Simulation summary

r²SCAN+rVV10 run on Tm4LuOsTe4 in #2 finished: volume = 27.6 Å³/atom